Compound & Space group & System & Theory & Remark & Result \\
\hline
reaction Rh(MeCp)* → Rh(cyclo[C(CH2)CHCHCHCH])* + H* on Rh(100) & - & - & rev-vdW-DF2 & this method missed its lab check; a ligand is bound by another atom than usual; an adsorbate's ring lies on the surface, and has nearly left its metal; the barrier may be too low, as DFT didn't follow the whole path & transition-state energy relative to the adsorbed reactant 0.47 eV \\
RuO$_{2}$/o-Hf$_{0.5}$Zr$_{0.5}$O$_{2}$/RuO$_{2}$ stack in short circuit ((001)-oriented Pca2_1 film, O-terminated (100) electrodes) & - & 8 cation planes thick, ordered alloy, rutile RuO2 strained to fit the film, abrupt single-domain model, polarization counted from cubic fluorite, with 1/2 O removed and 1/2 N added for each outermost cation at its top interface, polarized away from the top interface & PBEsol with a finer k-mesh on r2SCAN+rVV10 geometries & the same calculation in HSE06 missed its lab check; an electrode reconstructed; sensitive to spin & electron Schottky barrier height with polarization pointing away from the interface 2.51 eV; E$_{C}$ − E$_{F}$ at the interface that the polarisation points towards 1.62 eV; p-type SBH (polarization away from the interface) 1.51 eV; φ$_{Bp}$ at the interface where P points from the film into the electrode 2.40 eV \\
wurtzite AlN & P63mc & Y on Al's site next to interstitial N, charge +1, spin 1, about C1 symmetry, nucleus: N with 1 N at 1.25 Å, 2 Al at 1.88 to 1.95 Å and 1 Y at 2.39 Å, part of the defect, 1.25 Å from the atom with the most spin & HSE06 & - & isotropic hyperfine parameter A$_{iso}$ of ¹⁴N 7.86 MHz; nitrogen-14 anisotropic hyperfine parameter (A∥ − a)/2 -9.60 MHz; ¹⁴N nuclear quadrupole coupling constant 1.08 MHz; EFG asymmetry (V$_{xx}$ − V$_{yy}$)/V$_{zz}$ 0.67; ∫(ρ↑ − ρ↓) dV over the atom's Voronoi cell 0.685 electrons; PAW-sphere s spin population of the atom 0.013 electrons \\
bare InP(110) surface & - & reaction ZnEt2 → ZnEt* + Et* (dissociative adsorption), 1.47 nm² cell & transition-state theory on rev-vdW-DF2//r2SCAN+rVV10 & r2SCAN+rVV10 missed its lab check on barriers & log10 of the rate constant in s⁻¹ from the adsorbed state at 100 °C 8.5; log10 of the rate constant in s⁻¹ from the adsorbed state at 200 °C 9.3; log10 of the rate constant in s⁻¹ from the adsorbed state at 300 °C 9.8; log10 of the rate constant in s⁻¹ from the adsorbed state at 400 °C 10.1 \\